Computed values

Formula; Space group; System; Method; Remark; Substitution energy [eV]
sphalerite-type cadmium telluride; -; iron incorporated on the cadmium sublattice, 1 in 16; DFT-PBEsol; -; 1.69
Ca-Ir-Ga compound CaIrGa4; No. 51; germanium incorporated on the gallium sublattice (next to 2 Ca, 8 Ga and 2 Ir), 1 in 16; MACE-MPA-0 (machine-learned potential); -; 0.35
Y-Au-Al compound Y4Au3Al; No. 25; cadmium incorporated on the gold sublattice (site 1 of 3), 1 in 12; DFT-PBEsol; -; 1.14
Sr2AlNbO6 (strontium aluminum niobate); No. 225; nickel incorporated on the niobium sublattice, 1 in 4; DFT-PBEsol; -; 9.42
Zn2AcPN4; No. 121; arsenic incorporated on the nitrogen sublattice, 1 in 16; DFT-PBEsol; -; 2.57
HfSe3; P21/m; W substituting for Se (site 1 of 3), 1 in 24; OFR2; doubtful: it includes the strain energy of another functional's geometry; 1.64
V2Mo2Se7Te; No. 8; scandium incorporated on the vanadium sublattice (next to 4 Se and 2 Te), 1 in 4; rVV10; -; -0.72
calcium tantalum tungsten nitride (Ca3Ta3WN8); No. 166; carbon incorporated on the nitrogen sublattice (6-fold site), 1 in 16; DFT-HSE06; -; 1.96